[hybrid DFT (HSE06)] LaNi4Ga in Cmmm: Debye temperature from elastic wave velocities = 356.0 K